Calculated properties

TlZnCl3 (Cc), neutral chlorine vacancy (site 2 of 3), periodic cell with 30 atoms by HSE06 hybrid DFT -> mean outward shift of the defect site's first shell of neighbours -0.365 Å, largest shift of a host atom 1.475 Å
Sc2IrNi3 (R-3m), neutral Ir vacancy, 24-atom cell by r2SCAN meta-GGA -> mean outward shift of the defect site's first shell of neighbours -0.027 Å, largest shift of a host atom 0.033 Å
HfNb2V3N6 (P3m1), neutral Hf-on-Nb antisite (site 2 of 2), 48-atom cell by r2SCAN meta-GGA -> mean outward shift of the defect site's first shell of neighbours 0.025 Å, largest shift of a host atom 0.029 Å
ordered Sn0.1875Si0.8125 (Cm), neutral silicon vacancy (site 13 of 13), periodic cell with 48 atoms by DFT (PBEsol) -> mean outward shift of the defect site's first shell of neighbours -0.398 Å, largest shift of a host atom 0.925 Å
In7P2As4Sb (R3m), neutral Sb-on-As antisite (site 3 of 4), 42-atom cell by r2SCAN meta-GGA -> mean outward shift of the defect site's first shell of neighbours 0.132 Å, largest shift of a host atom 0.143 Å
ScPtAl (Pnma), neutral Sc-on-Pt antisite, 24-atom cell by r2SCAN meta-GGA -> mean outward shift of the defect site's first shell of neighbours 0.133 Å, largest shift of a host atom 0.633 Å
Zn3S2Te (Imm2), neutral tellurium vacancy, periodic cell with 30 atoms by r2SCAN meta-GGA -> mean outward shift of the defect site's first shell of neighbours -0.148 Å, largest shift of a host atom 0.792 Å
ScAsS (P4/nmm), neutral sulfur on the arsenic site, periodic cell with 48 atoms by r2SCAN meta-GGA -> mean outward shift of the defect site's first shell of neighbours 0.013 Å, largest shift of a host atom 0.025 Å